First-principles data

| formula | case | functional | remark | decadic logarithm of the rate constant for the forward step in s⁻¹ at 250 °C |
|---|---|---|---|---|
| a-Al$_2$O$_3$ (7.2 OH/nm²) | reaction C2H2N3* + H* → triazole at a full inhibitor layer of 1,2,4-triazole (bound by triazole + OH* → C2H2N3* + H2O; 2.7 per nm²), 1.11 nm² supercell | transition-state theory on ωB97M-V//r2SCAN+rVV10 | r2SCAN+rVV10 missed its lab check on layers' densities and losses; one patch of a glass that a learned potential made; the slab has a lower form; with estimated vibrations | -9.5 |
| bare (110) face of tungsten | reaction CHO2* → CHO* + O* at a full inhibitor layer of HCOOH (bound by HCOOH → CHO2* + ½ H2; 7.4 per nm²), 1.48 nm² supercell | transition-state theory on rev-vdW-DF2//r2SCAN+rVV10 | r2SCAN+rVV10 missed its lab check on layers' densities and losses; a higher saddle may lie on the way; with estimated vibrations | -2.2 |
| a-HfO$_2$ (6.7 OH/nm²) | reaction C5H13O2Si* + H* → C3H8 + C2H6O2Si* at a full inhibitor layer of trimethoxy(propyl)silane (bound by Si(nPr)(OMe)3 + H* → SiC5H13O2* + CH4O; 2.5 per nm²), 1.19 nm² supercell | transition-state theory on rev-vdW-DF2//r2SCAN+rVV10 | r2SCAN+rVV10 missed its lab check on layers' densities and losses; one patch of a glass that a learned potential made; with estimated vibrations | -5.6 |
| a-SiO$_2$ (4.1 OH/nm²) | reaction C2H5O* → C2H4 + OH* at a full inhibitor layer of ethanol (bound by EtOH + OH* → C2H5O* + H2O; 3.4 per nm²), 1.45 nm² supercell | transition-state theory on rev-vdW-DF2//r2SCAN+rVV10 | r2SCAN+rVV10 missed its lab check on layers' densities and losses; one patch of a glass that a learned potential made; the slab has a lower form; with estimated vibrations | -9.2 |
| OH-terminated a-WO$_3$ (4.1 OH/nm²) as a model for tungsten native oxide | reaction C2H5O* → C2H4 + O* + H* at a full inhibitor layer of ethanol (bound by EtOH + OH* → C2H5O* + H2O; 3.4 per nm²), 1.46 nm² supercell | transition-state theory on optB88-vdW//r2SCAN+rVV10 | r2SCAN+rVV10 missed its lab check on layers' densities and losses; a lower path may exist; may be too low, as electrons probably enter the slab's coarsely sampled conduction band; one patch of a glass that a learned potential made; with estimated vibrations | -1.4 |